Simulation summary

r²SCAN run on BaCu2Zn9 (001) (space group I41/amd) finished: surface energy γ = 1.09 J m-2
r²SCAN run on Tm15H4O15F11 (space group P3m1) finished: volume per atom = 12.2 A^3/atom
the Boltzmann equation for a metal (r2SCAN, scaled by Ziman's formula, with PBEsol's spin-orbit correction) run on MAX-phase Hf2SnN, spin-orbit: if heavy finished: ρph(77 K) from Ziman's formula (r2SCAN, with any SOC correction) = 2.84 μΩ-cm
r²SCAN run on Ba6Sr3Pb3Cu6Sn6Sb2S32 (space group R3) finished: max. principal κL (300 K, BTE, r2SCAN) = 0.38 W/mK